Calculated properties

Li₆PAs in P6̄m2, +3% biaxial strain in the (10-10) plane
functional: SCAN
calculated smallest direct gap: 2.229 eV

GaIn₃Te₂Se₂, two-dimensional crystal, +2% uniaxial strain in its plane, at right angles to a shortest lattice vector, other dimensions held
functional: DFT-HSE06
E_vac − E_CBM: 4.08 eV

tantalum dioxide fluoride in P4₂/mmc, -2.4% biaxial strain in the (100) plane, other dimensions held
functional: DFT-PBEsol
average nearest-neighbour interatomic distance: 1.916 Å
minimum first-shell distance around Ta: 1.883 Å
maximum distance from Ta to its first-shell neighbors: 1.973 Å

ScAlO₃ in Pm3̄m
functional: DFT-HSE06
calculated smallest direct gap: 3.858 eV